Computed values

Ga2TeSeS [Cc] | r²SCAN+rVV10 | elastic stiffness C44: 21.7 GPa | elastic stiffness C55: 20.8 GPa | elastic stiffness C66: 15.3 GPa | elastic stiffness C15: -0.6 GPa | elastic stiffness C25: -0.3 GPa | elastic stiffness C35: 0.8 GPa
SrIr3 [R-3m], 193Ir Mössbauer spectrum | r2SCAN meta-GGA | ⟨δ⟩ relative to Ir metal: 1.03 mm/s
Sc8GeP3Se4 [R-3m] | r2SCAN meta-GGA (remark: metallic, and in good metals electrons carry most of the heat) | K/G: 1.46 | longitudinal speed of sound: 6.29 km/s | S-wave velocity V_S: 3.76 km/s | v_m: 4.17 km/s | Θ_D: 458 K | κ_ph,min: 1.0 W/(m K)
La2AgCuO2Se2 [P-4m2] | r2SCAN meta-GGA | cell volume per atom: 19.2 A^3/atom
intermetallic Sr17Ca12 [I-43m] | r2SCAN meta-GGA | magnetic moment: 0.02 μ_B/atom
SrFe(TeO3)2 [C2/c] | HSE06 hybrid DFT | calculated band gap E_g: 2.73 eV
Cr3O5 (chromium oxide) [C2/c] | r²SCAN+U | cell volume per atom: 9.9 A^3/atom
Tl2YBiSe4 (thallium yttrium bismuth selenide) [P2/m] | r²SCAN+rVV10 | Y-site V_zz: 1.05 ×10²¹ V/m² | quadrupole asymmetry parameter for yttrium: 0.38 | Bi-site V_zz: 5.50 ×10²¹ V/m² | quadrupole asymmetry parameter for bismuth: 0.45 | absolute value of the nuclear quadrupole coupling constant of bismuth: 56.1 MHz | Bi NQR frequency ν_NQR (highest line): 9.20 MHz
intermetallic Fe2Pt6Au [C2/m] | r2SCAN meta-GGA | plasma frequency: 4.06 eV | square root of the mean-square Fermi velocity: 3.72 ×10⁵ m/s | electrical resistivity times electron MFP: 13.9 ×10⁻¹⁶ Ω m² | minimum plasma frequency: 3.83 eV | largest intraband plasma frequency: 4.43 eV | ρλ product along the best axis: 12.7 ×10⁻¹⁶ Ω m²
UO2 [Fm-3m] | r²SCAN+U | number of electrons in occupied 6d states per U atom: 1.4 | U 6d-band center vs. VBM (occupied states): -5.13 eV | number of electrons in occupied 5f states per U atom: 2.7 | U 5f-band center vs. VBM (occupied states): -1.18 eV | number of electrons in occupied 2p states per O atom: 4.7 | O 2p-band center vs. VBM (occupied states): -4.19 eV
NiRhIn2 [P4/mmm] | r2SCAN meta-GGA | E_form: -0.30 eV/atom
intermetallic Nb6RhZn [I4/mmm] | r2SCAN meta-GGA | average atomic basin volume of niobium from Bader analysis: 16.6 Å³ | average atomic basin volume of rhodium from Bader analysis: 21.2 Å³ | average atomic basin volume of zinc from Bader analysis: 15.5 Å³
Sr2NiSi3 (strontium nickel silicide) [Fmmm] | r2SCAN meta-GGA | unscreened Drude plasma frequency ħω_p: 3.15 eV | minimum Drude plasma frequency over polarization directions: 1.71 eV | first (lowest) plasmon energy: 13.14 eV | total solar absorptance of an opaque surface: 56 % | daylight transmittance of a 10 nm film: 45 % | energy width ΔE of the hyperbolic window: 0.11 eV
Ba2HfF8 (barium hafnium fluoride) [Pnma] | r2SCAN meta-GGA | B_0: 57 GPa
LaHfNbO6 (lanthanum hafnium niobium oxide) [P-31c] | r²SCAN + SOC | spin splitting ΔE_VB: 0.00 meV | valence-band spin-splitting constant: 0.00 eV Å | conduction-band spin splitting: 0.00 meV | conduction-band spin-splitting coefficient α: 0.00 eV Å
Ta2VTe6 (tantalum vanadium telluride) [C2/m] | r²SCAN+rVV10 | Ta 5d partial density of states at the Fermi level per eV per Ta atom: 0.47 | V 3d partial density of states at the Fermi level per eV per V atom: 0.42 | Te 5s partial density of states at the Fermi level per eV per Te atom: 0.005 | Te 5p partial density of states at the Fermi level per eV per Te atom: 0.15
ZnMnBr4 (zinc manganese bromide) [R-3m] | HSE06 hybrid DFT | calculated band gap E_g: 4.25 eV
TaMnRuAl [F-43m] | r2SCAN meta-GGA | B_0: 216 GPa
Y2CuAl7 [P4mm] | r2SCAN meta-GGA | Cu-site V_zz: 0.51 ×10²¹ V/m² | quadrupole asymmetry parameter for copper: 0.00 | absolute value of the nuclear quadrupole coupling constant of copper: 2.71 MHz | Cu NQR frequency ν_NQR (highest line): 1.36 MHz
TaOBr2Cl [C2/m] | r²SCAN+rVV10 | calculated band gap E_g: 2.69 eV
ZrSn2 [Fddd] | r2SCAN meta-GGA | real part ε_1 of the complex permittivity for 633 nm light: 5.2 | ε″(633 nm): 22
intermetallic Ca2Mg12Al7 [P-3] | r2SCAN meta-GGA | elastic stiffness C11: 96.0 GPa | elastic stiffness C12: 30.9 GPa | elastic stiffness C13: 31.5 GPa | elastic stiffness C33: 51.8 GPa | elastic stiffness C44: 29.9 GPa | elastic stiffness C14: -3.2 GPa
intermetallic SrIrPtGa2 [P4/nmm] | r2SCAN meta-GGA | density of states at the Fermi energy: 0.50 per eV per atom
In4Ga5 [I4/mmm] | r2SCAN meta-GGA | absorption cross section per unit volume of a small sphere in water from 400 to 700 nm: 2.8 μm²/μm³ | absorption cross section per unit volume of a small sphere in water from 700 to 1350 nm: 0.88 μm²/μm³
intermetallic TaV4Mo5 [P4/mmm] | r2SCAN meta-GGA | Im ε_inter at ħω = 0.5 eV: 58 | Im ε_inter at ħω = 0.75 eV: 33 | Im ε_inter at ħω = 1 eV: 30 | Im ε_inter at ħω = 1.25 eV: 29 | Im ε_inter at ħω = 1.5 eV: 29 | Im ε_inter at ħω = 2 eV: 26
Hf8N5 (hafnium nitride) [P-4m2] | r2SCAN meta-GGA (remark: metallic, and in good metals electrons carry most of the heat) | K/G: 2.31 | longitudinal speed of sound: 5.00 km/s | S-wave velocity V_S: 2.62 km/s | v_m: 2.93 km/s | Θ_D: 360 K | κ_ph,min: 0.97 W/(m K)
Ti4ZnInC2 (titanium zinc indium carbide) [P-6m2] | r2SCAN meta-GGA | absorption cross section per unit volume of a small sphere in water from 400 to 700 nm: 14 μm²/μm³ | absorption cross section per unit volume of a small sphere in water from 700 to 1350 nm: 6.8 μm²/μm³
intermetallic Ag4Sn [I4/m] | r2SCAN meta-GGA | real part ε_1 of the complex permittivity for 633 nm light: -16 | ε″(633 nm): 16
C24H26N4O4 [P-1] | r2SCAN meta-GGA | bandgap (r2SCAN, SOC not included): 2.60 eV
Na4Ac3PuS8 (sodium actinium plutonium sulfide) [R-3m] | r²SCAN+rVV10 | average atomic basin volume of sodium from Bader analysis: 9.8 Å³ | average atomic basin volume of actinium from Bader analysis: 24.4 Å³ | average atomic basin volume of plutonium from Bader analysis: 21.2 Å³ | average atomic basin volume of sulfur from Bader analysis: 35.5 Å³
BaNiF4 (barium nickel fluoride) [Cmc21] | r²SCAN+U | elastic stiffness C11: 151 GPa | elastic stiffness C12: 37.8 GPa | elastic stiffness C13: 63.9 GPa | elastic stiffness C22: 79.1 GPa | elastic stiffness C23: 33.6 GPa | elastic stiffness C33: 97.4 GPa
intermetallic Mg3Ag7Zn2 [I4/mmm] | r2SCAN meta-GGA | Ag 4d partial density of states at the Fermi level per eV per Ag atom: 0.035 | Zn 3d partial density of states at the Fermi level per eV per Zn atom: 0.005